Simulation summary

## Al0.5Ga0.5As0.625Sb0.375/AlPSb (Sb content 6.25%) heterojunction grown on GaAs(001)
HSE06+SOC results
CBO (AlP0.9375Sb0.0625 relative to Al0.5Ga0.5As0.625Sb0.375): -0.603 eV
VBO (Al0.5Ga0.5As0.625Sb0.375 relative to AlP0.9375Sb0.0625): 1.001 eV
calculated Eg(Al0.5Ga0.5As0.625Sb0.375): 1.276 eV
calculated Eg(AlP0.9375Sb0.0625): 1.674 eV

## tetragonal BaHfN2(001) on a cubic ScPdSb(100) substrate
r²SCAN+rVV10 with HSE06 band edges results
VBO (BaHfN2 relative to ScPdSb): -0.27 eV
CBO (BaHfN2 relative to ScPdSb): 1.47 eV

## tetragonal AgGaS2(101) on a tetragonal CuAlSe2(101) substrate
r²SCAN+rVV10 with HSE06 band edges results
remark: not checked against measurements
VBO (AgGaS2 relative to CuAlSe2): -0.53 eV
CBO (AgGaS2 relative to CuAlSe2): -0.57 eV

## PbZr0.25Hf0.75O3/PbHf0.75Sn0.25O3 heterojunction grown on BiScO3(001)
a dielectric-dependent hybrid+SOC results
remark: this method failed a lab check: barrier for electrons
CBO (PbHf0.75Sn0.25O3 relative to PbZr0.25Hf0.75O3): 0.066 eV

## C2/m CuAl(001) on Fm-3m TiC(100)
r²SCAN+rVV10 results
work of separation: 2.41 J m-2
shortest nearest-neighbour distance across the interface: 1.91 Å
contact potential difference Φ(CuAl) − Φ(TiC): -0.13 eV

## orthorhombic SrV2O6(001) with a face-centered cubic Rh(111) overlayer
r²SCAN+rVV10 results
shortest nearest-neighbour distance across the interface: 2.02 Å
interfacial dipole energy: 0.62 eV

## pyroxene-type BiGaO3(010) on a rhombohedral AgScO2(0001) substrate
r²SCAN+rVV10 with HSE06 band edges results
VBO (BiGaO3 relative to AgScO2): -0.48 eV
CBO (BiGaO3 relative to AgScO2): -1.06 eV

## orthorhombic RbO(001) with a tetragonal CdSnAs2(110) overlayer
r²SCAN+rVV10 results
work of separation: 0.43 J m-2
shortest nearest-neighbour distance across the interface: 3.53 Å
interfacial dipole energy: 3.10 eV

## cubic Si(100) with a cubic YP(100) overlayer
r²SCAN+rVV10 with HSE06 band edges results
remark: this method failed a lab check: a barrier's change between two metals on one substrate
electron barrier height: 0.44 eV
hole barrier height: 0.67 eV

## cubic Fe(110) with a rhombohedral YOF(01-12) overlayer
r²SCAN+rVV10 results
remark: this method missed its lab check
out-of-plane optical permittivity ε∞,⊥ of the film: 3.31

## orthorhombic SrBi2Ta2O9(100) on a B1 LiF(100) substrate
r²SCAN+rVV10 with HSE06 band edges results
VBO (SrBi2Ta2O9 relative to LiF): 1.88 eV
CBO (SrBi2Ta2O9 relative to LiF): -6.23 eV

## Cu(111) in contact with Mo-terminated rhombohedral MoB2-structured MoB2(0001)
r²SCAN+rVV10 results
work of separation: 3.87 J m-2
Wad (capped at 2γ_metal): 3.71 J m-2
Young–Dupré contact angle: 0 degrees
equilibrium interface separation deq: 2.21 Å

## hexagonal VB2(10-11) with a body-centered cubic Mo(111) overlayer
r²SCAN+rVV10 results
work of separation: 4.07 J m-2
shortest nearest-neighbour distance across the interface: 2.04 Å
contact potential difference Φ(Mo) − Φ(VB2): -0.72 eV

## RuAl on Si(111)
r²SCAN with HSE06 band edges results
remark: this method failed its lab check
electron barrier height: 0.67 eV
hole barrier height: 0.45 eV

## orthorhombic SrCaGe(001) with a hexagonal Ti2AlC(0001) overlayer
r²SCAN+rVV10 with HSE06 band edges results
remark: this method failed a lab check: a barrier's change between two metals on one substrate
electron barrier height: 0.40 eV
hole barrier height: 0.45 eV

## VFe on β-Ga2O3(010)
r²SCAN with HSE06 band edges results
remark: this method failed its lab check
electron barrier height: 0.71 eV
hole barrier height: 3.47 eV

## R3m GeTe(11-20) on Pca21 ZrO2(110)
r²SCAN+rVV10 results
work of separation: 0.76 J m-2
shortest nearest-neighbour distance across the interface: 1.89 Å
interfacial dipole energy: 1.74 eV

## cubic AlAs(110) with a trigonal Ni2In3(10-10) overlayer
r²SCAN+rVV10 with HSE06 band edges results
remark: this method failed a lab check: a barrier's change between two metals on one substrate
electron barrier height: 0.89 eV
hole barrier height: 1.09 eV

## rhombohedral MgAl2Se4(0001) with a trigonal Te(10-10) overlayer
r²SCAN+rVV10 results
work of separation: 0.19 J m-2
shortest nearest-neighbour distance across the interface: 3.61 Å
interfacial dipole energy: 0.10 eV

## Pnma Sb2Se3(101) on Cmcm BaCu4S3(011)
r²SCAN+rVV10 results
work of separation: 0.65 J m-2
shortest nearest-neighbour distance across the interface: 2.46 Å
interfacial dipole energy: -0.09 eV

## rhombohedral Ba3Nb2O8(01-12) with an α-Li3N(11-20) overlayer
r²SCAN+rVV10 results
work of separation: 1.34 J m-2
shortest nearest-neighbour distance across the interface: 1.89 Å
interfacial dipole energy: 1.06 eV

## rhombohedral SnSb2Te4(0001) with a rhombohedral YOF(0001) overlayer
r²SCAN+rVV10 results
work of separation: 0.23 J m-2
shortest nearest-neighbour distance across the interface: 3.18 Å
interfacial dipole energy: 0.02 eV

## NiTc/a-SiO2 interface
DFT (r2SCAN) results
remark: a learned potential made the glass
effective metal work function: 4.396 eV
work function Φ of the detached electrode: 4.513 eV
unrelaxed work of adhesion: 0.873 J m-2

## Imm2 Cu2SnTe3(010) on Pnma SrCaSi(100)
r²SCAN+rVV10 results
remark: this method failed a lab check: work of separation
work of separation: 1.52 J m-2

## rhombohedral ZnGeO3(0001) on a rhombohedral CaCO3(0001) substrate
r²SCAN+rVV10 with HSE06 band edges results
VBO (ZnGeO3 relative to CaCO3): 0.12 eV
CBO (ZnGeO3 relative to CaCO3): -2.55 eV

## Co(0001) on TiO2(110) (brookite structure)
r²SCAN+rVV10 results
equilibrium interface separation deq: 1.54 Å

## orthorhombic GeSe(100) with a cubic Pd13Te3(111) overlayer
r²SCAN+rVV10 with HSE06 band edges results
remark: this method failed a lab check: a barrier's change between two metals on one substrate
electron barrier height: 0.82 eV
hole barrier height: 0.52 eV

## anosovite-type Ta3N5(110) on a monoclinic ScAl3N4(010) [wurtzite (11-20)] substrate
r²SCAN+rVV10 with HSE06 band edges results
VBO (Ta3N5 relative to ScAl3N4): 1.07 eV
CBO (Ta3N5 relative to ScAl3N4): -1.74 eV

## orthorhombic Ge2ON2(110) with a cubic HfO2(110) overlayer
r²SCAN+rVV10 results
work of separation: 2.20 J m-2
shortest nearest-neighbour distance across the interface: 1.78 Å
interfacial dipole energy: -2.05 eV

## Ag(111) in contact with fluorite-structured SrF2(110)
r²SCAN+rVV10 with HSE06 band edges results
electron barrier height: 4.33 eV

## interface between a-B2Si2O7 and SiGe
DFT (r2SCAN) results
remark: a learned potential made the glass; this method failed its lab check
density ρ of the insulating film: 1.890 g/cc
relative permittivity of the insulating film at optical frequencies: 2.024

## VCoSi/O-terminated diamond(001)
r²SCAN with HSE06 band edges results
remark: this method failed its lab check
electron barrier height: 3.71 eV
hole barrier height: 1.59 eV